{"formula": "Tl2CdGeTe4", "sg": "I-42m", "xc": "r²SCAN+rVV10", "E_form of the lowest-energy stoichiometric antisite pair [eV]": 0.51}
{"formula": "A15 V3Au", "sg": "Pm-3n", "xc": "DFT (r2SCAN)", "E_form of the lowest-energy stoichiometric antisite pair [eV]": 0.50}